Computed values

Pt6Al5In3Si in R3, no. 146
functional: DFT (LDA)
remark: doubtful: it includes the strain energy of another functional's geometry
E_mix (ref. Pt6In8Si and Pt6Al8Si, both R-3): 49.12 meV/atom